Calculated properties

Q: What does r²SCAN give for substitutional Y at the Hf site in an amorphous HfO2 stack between TiN(001) electrodes (2.4 Å from the outermost electrode layer at interface 1, site with 1 N + 5 O nearest neighbours, areal density 8.6×10¹³ cm⁻²) (remark: one site in one model; another form of the defect shifts it differently; only its sign was checked against measurements)?
A: The shift of the electron barrier (positive if the effective work function rises) is 0.32 eV.

Q: What does HSE give for C replacing O in a stack of amorphous HfO2 and amorphous SiO2 between TiN(001) electrodes, O excess 1.7 nm⁻² (in the electrode's outer plane at interface 2 (with the amorphous SiO2), at a site bonded to 1 Si + 1 Ti, 8.6×10¹³ per cm²) (remark: one site in one model; the defect moves or rebonds away from this site; includes a wider rearrangement of the stack; only its sign was checked against measurements)?
A: The shift of the electron barrier (positive if the effective work function rises) is 0.04 eV.